First-principles data

With DFT (PBE), we obtain for ScVC2 (space group R-3m, rhombohedral) (biaxial ε∥ = +1.2%, (10-10) plane) a density of electronic states g(E) within roughly 0.2 eV on either side of the Fermi level of 0.223 states/eV per atom, an average Fermi velocity of 4.103 10⁵ m/s, a strain energy of 4.002 meV/atom and a half-trace of the in-plane stress tensor (compression negative) of 5.354 GPa. Calculations on CdMnPI (space group Cm, monoclinic) with rSCAN yield a total magnetic moment per atom of 0.00 Bohr magnetons per atom. Calculations on Ge3SSeTe (space group Cm) (+4.5% shear strain between [010] and [001]) with DFT (PBE) (remark: doubtful) yield a directional harmonic mean hole mass ⟨1/mh*⟩⁻¹ of 0.161 m_0. Calculations on Mg4SiGe (space group R-3m, rhombohedral) (under biaxial strain of +1.6% in the (0001) plane, other dimensions fixed) with DFT (PBE) yield a strain energy of 4.367 meV/atom and a half-trace of the in-plane stress tensor (compression negative) of 1.981 GPa. Calculations on Mn5Rh6CoC3 (space group Pmma) with DFT (PBE) yield a formation energy per atom of 0.16 eV per atom. Calculations on a two-dimensional crystal of Sn2SSe with WC (remark: doubtful) yield a conduction band minimum below the vacuum level of 3.39 eV. With PET-OMat-S (machine-learned potential), we obtain for PdAg4Cd2In (space group R-3m, rhombohedral) (at a pressure of 6 GPa) a volume per atom of 17.8 A^3/atom. With DFT (r2SCAN), we obtain for anatase-type zirconium(IV) oxide (space group I41/amd, tetragonal) (biaxial ε∥ = +2%, (001) plane) (remark: without LO-TO splitting) a highest-frequency Γ mode without LO–TO splitting of 572 cm⁻¹. Experiment gives unstrained ZrO2 (monoclinic, P21/c) a highest zone-centre phonon of 757 cm⁻¹ (highest Raman-active mode, Raman spectroscopy). With DFT (r2SCAN), we obtain for Ru4Pt2NiAl7 (space group P4mm, tetragonal) (at a pressure of 4 GPa) a density of electronic states g(E) within roughly 0.4 eV on either side of the Fermi level of 0.408 states/eV per atom. With rev-vdW-DF2, we obtain for SiGe5C2 (space group P3m1, trigonal) a density of electronic states g(E) within roughly 0.4 eV on either side of the Fermi level of 0.306 states/eV per atom. Calculations on AgCuMn2Sb2 (space group P-4m2) (+0.75% biaxial strain in the (001) plane) with MACE-MPA-0 (machine-learned potential) yield a strain energy of 0.425 meV/atom and a half-trace of the in-plane stress tensor (compression negative) of 0.479 GPa. Calculations on HfZrGe2O8 (space group Pmmm, orthorhombic) with DFT (r2SCAN) yield a volume per atom of 11.2 A^3/atom.